compound, symmetry, case, theory, remark, result
aqueous ligand substitution [MoO3(OH)]⁻ + H2O2 → [MoO2(O2)(OH)]⁻ + H2O, -, "ligand, in any protonation state: peroxide", DLPNO-CCSD(T)/CBS//B3LYP-D4 plus ωB97M-V/SMD solvation with no outer waters, "not checked against measurements, and ωB97M-V/SMD's mean absolute error on binding constants is 8.1 log units", log K at 25 °C 4.6
adsorbate-free Ru(0001) versus β-phase Si3N4(0001) with coverages of 6.0 OH nm⁻² and 6.0 NH nm⁻², -, "initial uptake of tricarbonyl(trimethylenemethane)ruthenium after the inhibitor (dimethylamino)trimethylsilane (100 Pa; a layer with a one-molecule gap in each cell wherever it stays), 10 Pa precursor partial pressure", transition-state theory on r²SCAN+rVV10 (no better than guessing on published processes), "this method missed its lab check on sticking probabilities; first steps on ideal surfaces, not a film's selectivity; the slab has a lower form; this approach missed its lab check on selectivity; uptake on Ru(0001) may be too high; uptake on hydroxylated Si3N4 is rough", log₁₀ of the uptake-rate ratio of Ru(0001) to hydroxylated Si3N4 at 150 °C 14.2; log₁₀ of the uptake-rate ratio of Ru(0001) to hydroxylated Si3N4 at 250 °C 13.4
free-standing brookite TiO2(100) slab with 5 cation layers, -, "hkl relative to a 9.2 Å × 5.4 Å × 5.1 Å cell, unpassivated", r²SCAN+rVV10, not checked against measurements, effective coordination number (ECoN) of cation layer 1 from the higher-vacuum-level surface 4.4; effective coordination number (ECoN) of cation layer 2 from the higher-vacuum-level surface 5.8; effective coordination number (ECoN) of cation layer 3 from the higher-vacuum-level surface 5.9; effective coordination number (ECoN) of cation layer 4 from the higher-vacuum-level surface 5.9; effective coordination number (ECoN) of cation layer 5 from the higher-vacuum-level surface 4.3
tetragonal Ta3B2, "P4/mbm, #127", -, HSE06, not checked against measurements, "spin-summed Fermi surface area 19.5 Å⁻²; average Fermi velocity 7.93 ×10⁵ m/s; electronic density of states at the Fermi energy, N(E_F) 0.210 states/(eV atom)"
pair of neutral Ne and Co atoms in vacuum, -, "stationary Co atom bombarded by Ne at the stated lab energy, classical treatment, repulsive wall only, lowest state found", scalar-relativistic r²SCAN, not checked against measurements, elastic stopping cross section at 134 eV 128 eV Å²; elastic stopping cross section at 403 eV 215 eV Å²; elastic stopping cross section at 1342 eV 341 eV Å²; elastic stopping cross section at 4027 eV 472 eV Å²
wurtzite AlN, P63mc, "Ni migration by the interstitial mechanism, path: the lowest for long-range travel within one plane, charge 0", r2SCAN, not checked against measurements, "lowest eigenvalue of the saddle-point elastic dipole tensor relative to the orientation-averaged ground state (positive for lattice expansion) -2.9 eV; intermediate principal value of the saddle-point elastic dipole tensor relative to the orientation-averaged ground state (positive = expansive) 2.4 eV; highest principal value of the activation elastic dipole tensor (saddle point minus orientation-averaged ground state, positive for expansion) 4.5 eV"
substitutional Cl at the O site in a-InGaZnO with In:Ga:Zn = 1:1:2, -, "E_F = E_C, relative to ½Cl2 and ½O2, O site with neighbors Zn (1.94 Å), Zn (2.00 Å), In (2.12 Å) and Ga (2.14 Å) in the pristine host", HSE06 (relaxed in HSE06), a learned potential made the glass; not checked against measurements; one site in one model, ΔE_f (charge +1) 2.09 eV
gas-phase dissociation SiCl2(OiPr) → SiCl2 + OiPr, -, -, CCSD(T)//ωB97X-D3(BJ), not checked against measurements, ΔE_diss(0 K) 3.17 eV
Rh thermal ALD on Rh(111) with a RhCp(C2H4)2–CH3CH2I–H2 pulse sequence, -, "doses: 10 Pa for 2 s then 100 Pa for 10 s then 100 Pa for 10 s, with 5 s purges", a mean-field microkinetic model on rev-vdW-DF2 (worse than guessing on published processes), "this model missed its lab check; the model has no sink for the precursor's carbon, so any that stays limits growth; by-products leave only because the model's crowding weakens their binding; self-limited growth", net Rh growth per cycle at 300 °C 2.1 atoms/nm²; net Rh growth per cycle at 400 °C 2.3 atoms/nm²
gas-phase dissociative ionization e⁻ + Si(NMe2)3 → Si(NMe2)2 + NMe2⁺ + 2 e⁻, -, -, ωB97M-V//ωB97X-D3(BJ), "not checked against measurements; a ground state's spin is unsure; the ion is taken intact, though it has a lower isomer", 0 K thermochemical limit for the reaction 10.70 eV
gaseous TaMeCl2, -, name: dichloro(methyl)tantalum, ωB97M-V without VV10//ωB97X-D3(BJ), not checked against measurements; a ground state's spin is unsure, isotropic static electronic polarizability 13.0 Å3
amorphous SiO2 with 4.1 OH per nm², -, "reaction O-H* + SiH2I2 → O-SiH2I* + HI (first ligand exchange), 1.45 nm² cell", ωB97M-V//r²SCAN+rVV10, r2SCAN+rVV10 missed its lab check on barriers; one patch of a glass that a learned potential made, activation energy with respect to the adsorbed reactant 0.98 eV; E_TS relative to separated reactants 0.23 eV; barrier for the back reaction of the adsorbed products 0.89 eV; overall energy barrier including desorption (largest rise from any state to a later one) 0.98 eV
"amorphous mixed oxide of indium, gallium and zinc in the atomic proportions 4:1:1", -, "In atom (with a share of the trapped electrons; neighbours O at 2.12, 2.14, 2.23 and 2.33 Å; nearest metal Zn at 2.57 Å; 2.33 Å from the defect) at interstitial H (charge -1; as a hydroxyl; nearest metals In at 2.3 Å, Zn at 2.4 Å, In at 2.6 Å, In at 2.7 Å and In at 3.4 Å)", r²SCAN ΔSCF, "not checked against measurements; a learned potential made the glass; it may ionize in a larger cell; metals trap two of the electrons, and in HSE06 such forms are almost never as stable as charge +1; includes a lasting rearrangement of the glass; without the cell's charged background, about 0.2 eV higher per unit of positive charge", In 3d core-level binding energy shift relative to the In average in the defect-free film -0.70 eV
decomposition of chemisorbed or physisorbed CH3I to surface-bound CH3 and I on Al/Rh-terminated RhAl(110), -, -, harmonic transition-state theory on optB88-vdW//rev-vdW-DF2, the same calculation in rev-vdW-DF2 missed its lab check on barriers, "log10 k_fwd (s⁻¹) at 200 °C 6.3; log10 k_fwd (s⁻¹) at 300 °C 7.5; log10 k_fwd (s⁻¹) at 400 °C 8.3; log₁₀(k_−1/s⁻¹), reverse step, per site with θ = 1 for each reacting adsorbate, T = 300 °C -2.1; log10 of the reactive uptake coefficient per gas-surface collision at T = 300 °C -0.4"
intermediate in the aqueous cleavage of the Si-C bond of SiF3-CH3 (a cluster model of a low-k organosilicate) by acid hydrolysis with H3O⁺, -, "2 further explicit waters, etchant at 1 mol/L, associative path; at this point: adduct", ωB97M-V/SMD//B3LYP-D4, -, Si–C(leaving group) Wiberg bond index 0.83; IAO charge on the central Si atom 1.96 e; leaving C atom charge (IAO) -0.94 e; Wiberg bond order (WBO) of the new silicon–oxygen bond 0.28
4H-SiC, -, "vanadium substitutional on C, 4H, C k site, +3 charge state, off-center V, resembling a vacancy–interstitial pair, free-carrier scattering neglected, defect concentration 1×10²⁰ cm⁻³", r²SCAN + T-matrix and Boltzmann transport, this method missed its lab check on dopants that give free carriers; the defect's scattering is probably a little low, average phonon-defect scattering rate at 2 THz due to force-constant changes only 0.53 ns⁻¹; average phonon-defect scattering rate at 3 THz due to force-constant changes only 3.9 ns⁻¹; average phonon-defect scattering rate at 4 THz due to force-constant changes only 26 ns⁻¹; average phonon-defect scattering rate at 6 THz due to force-constant changes only 150 ns⁻¹; average phonon-defect scattering rate at 8 THz due to force-constant changes only 180 ns⁻¹; average phonon-defect scattering rate at 12 THz due to force-constant changes only 230 ns⁻¹